Simulation summary

Formula & System & Functional & Remark & Result \\
\hline
substitutional Pt on the Ni site at the NiSi(212)/Si(001) interface & 1.69×10¹⁴ atoms/cm² & r²SCAN & the contact is strongly strained; an idealized interface; this method failed its lab check & energy relative to the main interface site (in place of Si, in the interior of Si) 1.90 eV; energy relative to the main interface site (in place of Ni, in the second atomic layer of NiSi) 0.00 eV; energy relative to the main interface site (in place of Ni, in the third atomic layer of NiSi) 0.11 eV; energy relative to the main interface site (in place of Ni, in the interior of NiSi) 0.23 eV \\
F-43m ZnTe(110) on P-4m2 InGaAs2(112) [zincblende (110)], fit 2 & - & r2SCAN+rVV10 & - & work of separation 1.15 J/m²; shortest distance across 2.41 Å; interface dipole 0.03 eV \\
R-3m Pt2Te3(0001) on I41/amd ZrSiO4(100) & - & r2SCAN+rVV10 & - & shortest distance across 3.14 Å; interface dipole -0.07 eV \\
GaN(0001)–WIr interface & - & r2SCAN with HSE06 band edges & this method failed its lab check & electron barrier 1.45 eV; hole barrier 1.71 eV \\
MgF$_{2}$(110) deposited on Li$_{2}$Te(110) & - & r2SCAN+rVV10 & - & work of separation 0.82 J/m²; shortest distance across 2.07 Å; interface dipole -0.03 eV \\
SiC$_{2}$N$_{4}$(110)/RbIO$_{3}$(11$\bar{2}$0) heterojunction & - & r2SCAN+rVV10 with HSE06 band edges & - & valence offset (film less substrate) 0.35 eV; conduction offset (film less substrate) 2.33 eV \\
TiH$_{2}$(101) deposited on PbZrO$_{3}$(100) & - & r2SCAN+rVV10 & - & shortest distance across 1.95 Å; interface dipole 0.62 eV \\
amorphous Al2O3 on InSb(001) & - & r2SCAN with dielectric-dependent hybrid r2SCAN band edges & a learned potential made the glass; this method failed its lab check & hole barrier 3.75 eV; photoemission threshold 3.61 eV \\
Ta$_{2}$GaC(0001)/Li$_{2}$CeP$_{2}$(0001) Schottky contact & - & r2SCAN+rVV10 with HSE06 band edges & this method failed a lab check: a barrier's change between two metals on one substrate & electron barrier 0.31 eV; hole barrier 1.13 eV \\
HfO$_{2}$(001) (Pbca) deposited on HgI$_{2}$(001) & - & r2SCAN+rVV10 & - & work of separation 0.32 J/m²; shortest distance across 2.88 Å; interface dipole 0.94 eV \\
LaAlO$_{3}$–Ba$_{x}$Sr$_{1-x}$GeO$_{3}$ (x = 0.5) heterointerface, strained to LaAlO$_{3}$ (001) & - & a dielectric-dependent hybrid + SOC & - & hole barrier from the first layer into the second 0.037 eV; calculated first layer's gap 5.680 eV; calculated second layer's gap 2.038 eV \\
monolayer ZrSe$_{3}$ supported on IrO$_{2}$(110) & - & r2SCAN+rVV10 with HSE06 band edges & the sheet didn't stay whole; this method failed a lab check: a barrier's change between two contacts, against spectra & electron barrier 0.391 eV; hole barrier 0.833 eV \\
W$_{5}$Si$_{3}$(100) deposited on SiC(100) (F$\bar{4}$3m) & - & r2SCAN+rVV10 & - & shortest distance across 1.83 Å; interface dipole -1.33 eV \\
Cu$_{2}$ZnSiTe$_{4}$(001)/CaS(100) heterojunction & - & r2SCAN+rVV10 with HSE06 band edges & - & valence offset (film less substrate) 1.70 eV; conduction offset (film less substrate) -0.82 eV \\
oxygen at an interfacial interstitial position in the NiGe(010)/Ge(001) contact & 1.55×10¹⁴ atoms/cm² & r²SCAN & another sort of site lies lower; the Fermi level reaches a band edge; an idealized interface; this method failed its lab check & shift of the electron barrier (doped less clean) -0.04 eV \\
I-42d SiO2(001) on Fm-3m Cu(100) & - & r2SCAN+rVV10 & this method missed its lab check & static permittivity of the film along the normal 4.04 \\